Task: estimate the LDA on r²SCAN+rVV10 geometries result for a ferroelectric Pca2_1 Hf$_{0.5}$Zr$_{0.5}$O$_2$(111) film sandwiched between Ru(0001) electrodes under short-circuit conditions (6 cation planes thick, ordered alloy, hcp Ru strained to fit the film, abrupt single-domain model, polarization counted from cubic fluorite, with 1/4 O added for each outermost cation at its top interface, polarized away from the top interface) (remark: not checked against measurements; includes any change in the interface's reconstruction).
Answer: energy of the oxidized interface relative to the stoichiometric one (uncorrected, referenced to O$_2$ at 0 K) -2.64 eV per O added